{"formula": "Lu2TaNbO8", "sg": "I-4", "xc": "MACE-MPA-0+D3(BJ) (machine-learned potential)", "remark": "doubtful: the cell and its end members may not have kept one structure", "mixing energy relative to LuNbO4 and LuTaO4 in the I41/a structure [meV atom⁻¹]": -0.175}